{"formula": "Fe4C", "sg": "Pm-3m", "case": "fixed Fe4N cell", "xc": "LAK", "density of electronic states g(E) within roughly 0.2 eV on either side of the Fermi level [states/eV per atom]": 0.588, "spin polarization P close to the Fermi level [%]": -63.49, "max. atomic spin moment ms [Bohr magnetons]": 3.130}
{"formula": "MnNiBAs", "sg": "Pm", "case": "under 6 GPa", "xc": "PBEsol", "density of electronic states g(E) within roughly 0.2 eV on either side of the Fermi level [states/eV per atom]": 0.487, "spin polarization P close to the Fermi level [%]": 11.58, "max. atomic spin moment ms [Bohr magnetons]": 1.757}
{"formula": "SnReS4", "sg": "P-6m2", "xc": "PBE", "density of electronic states g(E) within roughly 0.2 eV on either side of the Fermi level [states/eV per atom]": 0.375}
{"formula": "ZrTaC", "sg": "P3m1", "xc": "WC", "density of electronic states g(E) within roughly 0.2 eV on either side of the Fermi level [states/eV per atom]": 0.982, "mean Fermi velocity ⟨vF⟩ [10⁵ m/s]": 2.819}
{"formula": "Ba2RuSnO6", "sg": "P4/mmm", "case": "+1% biaxial strain in the (001) plane", "xc": "PBE", "remark": "doubtful: the run may have ended in a false, metastable or unconverged electronic or spin state", "density of electronic states g(E) within roughly 0.2 eV on either side of the Fermi level [states/eV per atom]": 0.485, "max. atomic spin moment ms [Bohr magnetons]": 0.000}
{"formula": "La2Au4AgIn", "sg": "R-3m", "xc": "PBE", "density of electronic states g(E) within roughly 0.2 eV on either side of the Fermi level [states/eV per atom]": 0.521}
{"formula": "NbWS4", "sg": "P-6m2", "case": "+1% biaxial strain in the (0001) plane, other dimensions held", "xc": "LAK", "density of electronic states g(E) within roughly 0.2 eV on either side of the Fermi level [states/eV per atom]": 0.434}
{"formula": "TaMoS2Se2", "sg": "P-6m2", "case": "+3% (0001) biaxial strain, out-of-plane dimension fixed", "xc": "PBE+D3(BJ)", "remark": "doubtful: the average over energy may be far from the value at the Fermi level itself, and can even change the other way", "density of electronic states g(E) within roughly 0.2 eV on either side of the Fermi level [states/eV per atom]": 0.433}
{"formula": "Fe4Pd", "sg": "I4/mmm", "xc": "PBE", "density of electronic states g(E) within roughly 0.2 eV on either side of the Fermi level [states/eV per atom]": 0.960, "spin polarization P close to the Fermi level [%]": -65.91, "max. atomic spin moment ms [Bohr magnetons]": 2.851}
{"formula": "Ta3Nb3Ge2", "sg": "R32", "case": "-0.75% uniaxial strain along [0001]", "xc": "PBE", "density of electronic states g(E) within roughly 0.2 eV on either side of the Fermi level [states/eV per atom]": 1.210}
{"formula": "FePd (iron palladium)", "sg": "R-3m", "case": "-3% (0001) biaxial strain", "xc": "PBE", "density of electronic states g(E) within roughly 0.2 eV on either side of the Fermi level [states/eV per atom]": 0.715, "mean Fermi velocity ⟨vF⟩ [10⁵ m/s]": 4.512, "spin polarization P close to the Fermi level [%]": -56.66, "max. atomic spin moment ms [Bohr magnetons]": 2.849, "lab value": "unstrained FePd (CuAu type, P4/mmm): ordered moment = 2.9 μB (for Fe, ordered state)"}
{"formula": "CoMn", "sg": "R-3m", "case": "+3.6% shear strain between [11-20] and [0001]", "xc": "revPBE", "density of electronic states g(E) within roughly 0.2 eV on either side of the Fermi level [states/eV per atom]": 1.540, "mean Fermi velocity ⟨vF⟩ [10⁵ m/s]": 3.002, "spin polarization P close to the Fermi level [%]": 6.15, "max. atomic spin moment ms [Bohr magnetons]": 0.627, "strain energy [meV atom⁻¹]": 6.173, "shear component of the stress tensor [GPa]": 4.599}
{"formula": "CuIn2", "sg": "P-3m1", "xc": "PBE+SOC", "density of electronic states g(E) within roughly 0.2 eV on either side of the Fermi level [states/eV per atom]": 0.329, "mean Fermi velocity ⟨vF⟩ [10⁵ m/s]": 11.10}
{"formula": "gamma-Nb4N3", "xc": "PBEsol", "density of electronic states g(E) within roughly 0.2 eV on either side of the Fermi level [states/eV per atom]": 0.403}
{"formula": "fcc columbium", "xc": "rSCAN", "density of electronic states g(E) within roughly 0.2 eV on either side of the Fermi level [states/eV per atom]": 1.387, "mean Fermi velocity ⟨vF⟩ [10⁵ m/s]": 5.187}
{"formula": "Ni3Sn2Sb2", "sg": "Cm", "case": "+2% (001) biaxial strain, out-of-plane dimension fixed", "xc": "PBE", "density of electronic states g(E) within roughly 0.2 eV on either side of the Fermi level [states/eV per atom]": 0.437}
{"formula": "CsCl-type ScRu", "case": "under 2 GPa", "xc": "TPSS", "density of electronic states g(E) within roughly 0.2 eV on either side of the Fermi level [states/eV per atom]": 0.860, "mean Fermi velocity ⟨vF⟩ [10⁵ m/s]": 5.418}
{"formula": "Au3Cd2", "sg": "C2/m", "case": "+1% uniaxial deformation along [010]", "xc": "PBE", "density of electronic states g(E) within roughly 0.2 eV on either side of the Fermi level [states/eV per atom]": 0.260}
{"formula": "TiWPtAl", "sg": "P4mm", "xc": "PBE", "density of electronic states g(E) within roughly 0.2 eV on either side of the Fermi level [states/eV per atom]": 0.797, "mean Fermi velocity ⟨vF⟩ [10⁵ m/s]": 3.388}
{"formula": "SiSn", "sg": "Cm", "xc": "LDA", "density of electronic states g(E) within roughly 0.2 eV on either side of the Fermi level [states/eV per atom]": 0.058}
{"formula": "NbMoIr3Co3", "sg": "Pm", "xc": "optB88-vdW", "density of electronic states g(E) within roughly 0.2 eV on either side of the Fermi level [states/eV per atom]": 0.771, "spin polarization P close to the Fermi level [%]": 10.89, "max. atomic spin moment ms [Bohr magnetons]": 0.511}
{"formula": "CoZn", "sg": "P-6m2", "xc": "PBEsol", "density of electronic states g(E) within roughly 0.2 eV on either side of the Fermi level [states/eV per atom]": 1.124, "mean Fermi velocity ⟨vF⟩ [10⁵ m/s]": 2.639, "spin polarization P close to the Fermi level [%]": -60.88, "max. atomic spin moment ms [Bohr magnetons]": 1.347}
{"formula": "TiVSi2", "sg": "R-3m", "case": "fixed TiTaSi2 cell", "xc": "PBEsol", "density of electronic states g(E) within roughly 0.2 eV on either side of the Fermi level [states/eV per atom]": 0.771, "mean Fermi velocity ⟨vF⟩ [10⁵ m/s]": 2.550, "unscreened plasma energy averaged over polarisation directions [eV]": 2.994, "in-plane Drude plasma frequency [eV]": 3.237, "intraband plasma energy for polarisation parallel to the c axis [eV]": 2.435, "direction-averaged resistivity scaling figure of merit (ρ0λ) [10⁻¹⁶ Ω m²]": 14.99}
{"formula": "AuS", "sg": "Fm-3m", "xc": "SCAN", "density of electronic states g(E) within roughly 0.2 eV on either side of the Fermi level [states/eV per atom]": 0.429, "mean Fermi velocity ⟨vF⟩ [10⁵ m/s]": 10.77, "relative energy vs. the wurtzite polymorph [meV atom⁻¹]": -3.33}